DFT results

PBEsol gives CoAuCu (space group No. 156) an electronic DOS in a window of about ±0.2 eV centered on the Fermi energy of 0.961 states/eV per atom, an average Fermi velocity of 3.369 10⁵ m/s, a DOS spin polarization near E_F of -67.69 % and a largest single-site spin moment (m_max) of 1.715 μ_B.
TASK gives Cu2BrI (space group P42cm) a theoretical E_g of 2.97 eV.
MACE-MPA-0 (machine-learned potential) gives RbLaIn₂Br₆ (space group No. 146) an average volume per atom of 44.0 Å³ per atom.
MACE-MPA-0 (machine-learned potential) gives Ga₂Al₂N₃P (space group No. 8) an elastic Debye temperature θ_D of 548.8 K.
PBEsol gives ZrTiNbN₃ (space group No. 107) (remark: doubtful: it relaxed to a cell whose proportions differ from the given one's by over 8%) an average volume per atom of 10.6 Å³ per atom.
PET-OMat-S (machine-learned potential) gives YRuIrGa₂ (space group No. 119) a lowest Γ-point phonon frequency excluding acoustic modes (imaginary reported as negative) of 83.22 cm⁻¹.
rev-vdW-DF2 gives half-Heusler TaIrGe an average electron effective mass of 0.28 m_0.
r2SCAN+D3(BJ) predicts that Hf₂ZrS₅Se (space group No. 8) has a lattice parameter a of 13.47 Å, a lattice constant b of 3.664 Å, a lattice parameter c of 8.687 Å, a calculated density of 5.514 g/cm3, a mean NN distance of 2.552 Å and a lattice parameter β (conventional cell) of 105.0 °.